Computed values

gaseous YEt2(OH), name: diethyl(hydroxo)yttrium by ωB97M-V without VV10//ωB97X-D3(BJ) (remark: not checked against measurements) => mean electronic polarisability at zero frequency 14.4 Å³
the reaction Hf(MeCp)2* + H* → Hf(MeCp)* + MeCpH* on Si-terminated HfSi(210) (axes b < c < a), MeCpH: 1-methylcyclopentadiene by harmonic transition-state theory on optB88-vdW//rev-vdW-DF2 (remark: the same calculation in rev-vdW-DF2 missed its lab check on barriers; a lower minimum lies just before the saddle; only an estimate, as no saddle converged) => log10(k$_{f}$/s⁻¹) at 200 °C, per site at unit coverages 6.9, log10(k$_{f}$/s⁻¹) at 300 °C, per site at unit coverages 8.0, log10(k$_{f}$/s⁻¹) at 400 °C, per site at unit coverages 8.8
gaseous AsH2, name: arsenic dihydride by binary-encounter-Bethe (BEB) theory on G0W0 levels//ωB97X-D3(BJ) (remark: not checked against measurements) => electron kinetic energy at the ionisation cross-section peak (E$_{peak}$) 54 eV
cation-anion co-doped m-HfO$_{2}$ (P21/c), Al on 3.12% of cation sites, H on 1.56% of anion sites, cell and ions relaxed to zero stress, single Hf$_{31}$AlO$_{63}$H SQS cell by DFT-LDA (remark: not checked against measurements) => minimum pseudocubic lattice parameter 5.047 Å, second-longest pseudocubic lattice parameter 5.125 Å, largest of the three pseudocubic cell lengths 5.221 Å